Calculated properties

ScGa4Al3N8 (Cm), neutral Ga vacancy (site 4 of 4), 32-atom cell, from the pure elements | LDA (remark: doubtful: it includes the strain energy of another functional's geometry) | E_form 8.12 eV
trigonal Ga4NP2Sb (P3m1, #156), (11-20) facet, 7.6 Å slab | r²SCAN | E_surf 0.19 J/m²
hexagonal NaFeH3 (P6_3/mmc, #194) | PBEsol+SOC | magnetization M 0.35 μB/atom
tetragonal Li2HgSiSe4 (I-42m, #121), (100) facet, 8.6 Å slab | HSE12 | calculated E_g^dir 1.769 eV
hexagonal TaReSi (P-62m, #189), (10-10) facet, 5.9 Å slab | MS1 (remark: doubtful: it includes the strain energy of another functional's geometry) | E_surf 2.81 J/m²
Pd2In (Pnma), (001) surface, 12.4 Å film | PBEsol | density of states N(E) averaged over approximately E_F ± 0.2 eV 0.375 states/eV per atom
orthorhombic Sr2SnO4 (#64), substitutional Re on the Sn site, on 1 of 4 sublattice sites | PBEsol (remark: doubtful: two programs disagree under PBEsol) | highest spin magnetic moment among all atomic sites 1.550 μB
Ti2B3 (Cmcm), neutral B vacancy (site 1 of 3), 50-atom cell | r²SCAN | mean radial displacement of the defect's first coordination shell (positive outward) 0.115 Å | largest displacement magnitude among host-lattice atoms 0.158 Å
tetragonal Nb2Pd (I4/mcm, #140), (101) facet, 9.9 Å slab | BEEF-vdW | density of states N(E) averaged over approximately E_F ± 0.2 eV 1.242 states/eV per atom
monoclinic HfSn2S4Se2 (C2/m, #12) | LDA (remark: doubtful: the gap is so narrow that the bands may be inverted) | directionally averaged hole effective mass (harmonic mean) 0.305 mₑ
rhombohedral Ag6InAl (R-3, #148), (11-20) facet, 11.5 Å slab | LDA | work function Φ 4.52 eV
tetragonal VAu3 (P4/nmm, #129), (110) facet, 6.6 Å slab | PBEsol | density of states N(E) averaged over approximately E_F ± 0.2 eV 0.712 states/eV per atom | spin polarization around the Fermi energy -13.62 % | highest spin magnetic moment among all atomic sites 1.209 μB
trigonal NbMoCo4 (P-3m1, #164), (10-10) facet, 4.0 Å slab | HSE06 (remark: doubtful) | magnetization M 1.25 μB/atom
monoclinic ScPdAu4 (C2/m, #12), (010) facet, 12.9 Å slab | r²SCAN | density of states N(E) averaged over approximately E_F ± 0.2 eV 0.415 states/eV per atom
SrCaZrPbO6 (R3) | r²SCAN | enthalpy of formation -2.75 eV atom⁻¹
tetragonal Cs2PdH4 (P4_2/mnm, #136), neutral palladium vacancy (VPd), 28 atoms/cell | HSE06 | calculated maximum bandgap in the neighbourhood of the Fermi energy 3.095 eV | calculated energy separation between the highest filled and lowest empty states 3.095 eV
Sc5In3N8 (R3m), Pb substituting for In (site 1 of 3), 1 in 9 | HSE06 (remark: doubtful: the k-mesh, or the interpolation on it, may be too coarse) | calculated maximum bandgap in the neighbourhood of the Fermi energy 1.154 eV
tetragonal europium oxybromide (EuOBr) (P4/nmm, #129) | MACE-MPA-0 (machine-learned potential) | enthalpy of formation -2.49 eV atom⁻¹
CdZn5S2Se4 (P3m1), neutral Cd-on-Zn antisite (site 4 of 5), 36-atom cell | r2SCANh | calculated maximum bandgap in the neighbourhood of the Fermi energy 2.344 eV | calculated energy separation between the highest filled and lowest empty states 2.344 eV
chalcopyrite zinc silicon arsenide, cobalt-for-silicon substitution (CoSi), sublattice concentration 1/10 | TASK | M_tot per cell 3.005 μB | highest spin magnetic moment among all atomic sites 2.251 μB
In3Ga4PAs6 (Cm), Ge substituting for As (site 5 of 6), 8.33% Ge | HSE06 | calculated maximum bandgap in the neighbourhood of the Fermi energy 0.377 eV | calculated energy separation between the highest filled and lowest empty states 0.000 eV
Ga6Te5Se, sheet | PBEsol (remark: doubtful) | ionization potential (IP) 5.04 eV
rhombohedral Co2Pt2Cu3 (R3m, #160) | GAM | enthalpy of formation 0.05 eV atom⁻¹
SrIn2Bi (Pmmn), (100) surface, 9.7 Å film | PBEsol | work function Φ 3.47 eV
monoclinic Hf3CuGa3 (C2/m, #12), tantalum-for-hafnium substitution (TaHf) (9-fold site), sublattice concentration 1/18 | BEEF-vdW (remark: doubtful: it includes the strain energy of another functional's geometry) | substitution energy E_sub 0.86 eV
orthorhombic LaFeAl4 (Pmma, #51), cadmium-for-aluminum substitution (CdAl) (next to 6 Al, 2 Fe and 4 La), sublattice concentration 1/16 | r²SCAN | lattice constant a 7.744 Å | unit cell dimension b 4.065 Å | lattice parameter c 7.056 Å | avg. dopant–NN distance (12 neighbors) 3.045 Å | change in cell volume per atom 1.282 %
tetragonal MgHoSn (I4/mmm, #139), (100) facet, 4.4 Å slab | PBEsol | calculated electronic band gap 0.00 eV
tetragonal Au3Ag2 (I4/mmm, #139), neutral silver self-interstitial (Ag_i), 25 atoms/cell | r²SCAN | density of states N(E) averaged over approximately E_F ± 0.4 eV 0.239 states/eV per atom
monoclinic nickel tungstate (NiWO4) (P2/c, #13), antimony-for-nickel substitution (SbNi), sublattice concentration 1/4 | r2SCAN+rVV10 (remark: not the ground state) | M_tot per cell 5 μB | highest spin magnetic moment among all atomic sites 1.608 μB
monoclinic Hf2Ni2Si3 (P2_1/m, #11), germanium-for-silicon substitution (GeSi) (3-fold site), sublattice concentration 1/12 | PBEsol | substitution energy E_sub 0.52 eV
tetragonal Ti4O5 (I4/m, #87), silver-for-titanium substitution (AgTi), sublattice concentration 1/16 | r2SCAN+SOC (remark: doubtful: it includes the strain energy of another functional's geometry) | substitution energy E_sub 4.56 eV
Co2TeO3Cl2, selenium-for-oxygen substitution (SeO) (site 2 of 2) in a sheet, sublattice concentration 1/12 | PBEsol | ionization potential (IP) 5.99 eV